{"formula": "PtAl intermetallic", "sg": "P2_13", "case": "platinum vacancy", "xc": "RPBE + dilute-defect thermodynamics", "remark": "the same calculation in r2SCAN missed its lab check on diffusion in compounds", "apparent defect formation energy at 300 °C, stoichiometric composition [eV]": 1.41, "apparent activation energy of defect formation at 300 °C for a 0.2 at.% Al excess [eV]": 0.33, "apparent activation energy of defect formation at 300 °C for a 0.2 at.% Pt excess [eV]": 2.11}